Q: What does r²SCAN shifted to the HSE06 gap give for LiAgPuO4 (Imma, No. 74)?
A: The n(0) is 2.47, the ε_∞ is 6.08, the static electronic birefringence is 0.466, the 589 nm birefringence is 0.739, the E_onset (direct absorption, α = 1/μm) is 1.84 eV and the calculated absorption edge offset above E_g is 0.05 eV.

Q: What does r²SCAN give for ZrPtZn2 (F-43m, No. 216)?
A: The σ_abs/V for a small spherical nanoparticle in water at λ = 400–700 nm is 13 μm²/μm³ and the σ_abs/V for a small spherical nanoparticle in water at λ = 700–1350 nm is 2.9 μm²/μm³.

Q: What does r²SCAN give for copper molybdate (P21/c, No. 14)?
A: The magnetic moment is 0.0 μB/atom.

Q: What does r²SCAN give for HfPd5Sn (P4/mmm, No. 123)?
A: The rigidity modulus is 58.2 GPa, the Young modulus is 155 GPa, the Poisson's ratio is 0.34, the ρ is 11.4 g/cc, the incompressibility K is 158 GPa and the universal elastic anisotropy index is 0.80.

Task: estimate the r²SCAN+rVV10 result for KMgZnCl5 (C2/c).
Answer: ΔE_f -2.0 eV/atom

Task: estimate the r²SCAN shifted to the HSE06 gap result for KFe2S3 (Cmcm, No. 63).
Answer: calculated absorption edge offset above E_g 0.11 eV, E_onset (direct absorption, α = 10/μm) 2.56 eV, α_direct at λ = 589 nm 0.00 per μm and ideal solar conversion efficiency of a 0.5 micron thick PV cell without phonon-assisted absorption 12.1 %

Task: estimate the r²SCAN result for Zr6RuIn2 (P-62m, No. 189).
Answer: ħω_p 3.18 eV, square root of the mean-square Fermi velocity 2.77 ×10⁵ m/s, resistivity–mean free path product (ρλ) 15.3 ×10⁻¹⁶ Ω m², smallest intraband plasma frequency 2.08 eV, largest intraband plasma frequency 4.66 eV and resistivity–mean free path product along the best axis 8.46 ×10⁻¹⁶ Ω m²

Task: estimate the r²SCAN+rVV10 result for CuMnP2S6 (C2).
Answer: electron mass parallel to the a-axis 1.1 m₀, electron effective mass along [010] 1.2 m₀ and electron effective mass perpendicular to the ab plane 7.7 m₀

Task: estimate the r²SCAN result for SrAg5Al2 (Immm, No. 71).
Answer: first-neighbor distance r(Ag–Al) 2.59 Å and first-neighbor distance r(Sr–Al) 3.39 Å

Task: estimate the r²SCAN result for Pd6CuBi (P4/mmm).
Answer: elastic constant C11 187 GPa, elastic constant C12 138 GPa, elastic constant C13 148 GPa, elastic constant C33 173 GPa, elastic constant C44 59.0 GPa and elastic constant C66 42.5 GPa

Task: estimate the r²SCAN result for Bi3ScTi3O12 (Pc).
Answer: energy above the convex hull 8 meV per atom, cohesive energy E_c 5.72 eV/atom, ρ 7.09 g/cc and ΔH_f (incl. SOC) -2.535 eV/atom

Task: estimate the r²SCAN result for Ba2Ir3PtSb4 (P-4m2, No. 115).
Answer: ħω_p 3.86 eV, square root of the mean-square Fermi velocity 5.03 ×10⁵ m/s, resistivity–mean free path product (ρλ) 17.4 ×10⁻¹⁶ Ω m², smallest intraband plasma frequency 2.30 eV, largest intraband plasma frequency 4.44 eV and resistivity–mean free path product along the best axis 12.7 ×10⁻¹⁶ Ω m²

Q: What does r²SCAN give for BiBeF5 (C2/c, No. 15)?
A: The Bader volume averaged over Bi sites is 17.9 Å³, the Bader volume averaged over Be sites is 1.3 Å³ and the Bader volume averaged over F sites is 17.8 Å³.

Q: What does r²SCAN give for Ti7Bi4 (C2/m, No. 12)?
A: The Fermi-level DOS including spin-orbit effects is 0.60 per eV per atom.

Q: What does r²SCAN give for Cs2Te3 (Cmc21, No. 36)?
A: The bandgap (r2SCAN, SOC not included) is 0.79 eV.

Task: estimate the r²SCAN result for LaCoSn3 (Cmmm, No. 65).
Answer: magnetic moment at the Co site 0.93 μ_B

Task: estimate the r²SCAN result for LaCuZr2N4 (Cmcm, No. 63).
Answer: modulus of the copper nuclear quadrupole coupling e²Qq/h 1.39 MHz, highest ν_NQR(Cu) 0.698 MHz, zirconium electric field gradient (V_zz) 3.53 ×10²¹ V/m², η of the EFG at Zr 0.81, modulus of the zirconium nuclear quadrupole coupling e²Qq/h 15.0 MHz and highest ν_NQR(Zr) 4.10 MHz

Task: estimate the r²SCAN result for CaYCuAs2 (P63mc, No. 186).
Answer: elastic constant C11 155 GPa, elastic constant C12 47.9 GPa, elastic constant C13 39.1 GPa, elastic constant C33 104 GPa and elastic constant C44 47.1 GPa

Q: What does r²SCAN give for HfVO4F (C2/m, No. 12)?
A: The F 2p orbital occupancy per atom is 5.6 and the occupied F 2p band centre relative to the VBM is -3.32 eV.

Q: What does r²SCAN give for CuTi2O2(PO4)2 (P21/c)?
A: The B/G ratio is 2.50, the longitudinal speed of sound is 6.97 km/s, the transverse acoustic velocity is 3.56 km/s, the average speed of sound is 3.99 km/s, the θ_D is 523 K and the minimal lattice thermal conductivity (k_min) is 1.5 W/mK.

Q: What does r²SCAN give for ZrRh2Cu (P4/mmm, No. 123)?
A: The ħω_p is 4.35 eV, the square root of the mean-square Fermi velocity is 3.90 ×10⁵ m/s, the resistivity–mean free path product (ρλ) is 11.6 ×10⁻¹⁶ Ω m², the smallest intraband plasma frequency is 3.75 eV, the largest intraband plasma frequency is 4.61 eV and the resistivity–mean free path product along the best axis is 9.93 ×10⁻¹⁶ Ω m².

Q: What does r²SCAN give for Ca3Rh2P3 (Cmcm)?
A: The interband imaginary permittivity ε″ at 0.5 eV is 21, the interband imaginary permittivity ε″ at 0.75 eV is 24, the interband imaginary permittivity ε″ at 1 eV is 24, the interband imaginary permittivity ε″ at 1.25 eV is 16, the interband imaginary permittivity ε″ at 1.5 eV is 14 and the interband imaginary permittivity ε″ at 2 eV is 9.6.

Task: estimate the r²SCAN result for LiLa3SnS7 (P63).
Answer: m_e* 1.40 m₀

Q: What does r²SCAN give for La2Ni9Ga (Cmmm, No. 65)?
A: The Ga 4s orbital occupancy per atom is 1.3, the occupied Ga 4s band center relative to the Fermi level is -7.33 eV, the Ga 4p orbital occupancy per atom is 2.5 and the occupied Ga 4p band center relative to the Fermi level is -3.43 eV.